| formula | symmetry | method | volume [Å3/atom] |
|---|---|---|---|
| Ta2Nb4C3 | Cm | SevenNet-0 (machine-learned potential) | 14.2 |
| defect antifluorite Li6CoO4 | - | MACE-MPA-0 (machine-learned potential) | 9.3 |